Calculated properties

At the HSE06 level, SnHf2SiO8 in P-1 (remark: doubtful: it includes the strain energy of another functional's geometry) shows an energy of mixing from SnSi3O8 and SnHf3O8 in the C2/m structure of 69.48 meV/atom.